Crystal, Space group, Case, Functional, Result
zinc-blende ZnS, F-43m, "Al on Zn's site next to interstitial H, charge 0, C3v symmetry, local vibrational mode: the highest of 5, mainly a stretch of Al-H", DFT-r2SCAN, mode kinetic energy fraction on the defect H 0.98; mode kinetic energy fraction on the defect Al 0.02; angular deviation from ⟨111⟩ of the motion of the hydrogen atom in the defect 0 °
zinc-blende CdTe, F-43m, "P on Te's site next to P on Te's site, charge +2, C1 symmetry, local vibrational mode: the 3rd highest of 7 found about its light atoms, shared by the defect's P and P", DFT-r2SCAN, mode kinetic energy fraction on the second of the defect's two P atoms 0.65; fraction of the mode's kinetic energy on one of the two P atoms of the defect 0.28; fraction of the mode's kinetic energy on a Cd atom 2.55 Å from the defect's P atom 0.04; displacement angle θ relative to ⟨110⟩ (other P of the two in the defect) 9 °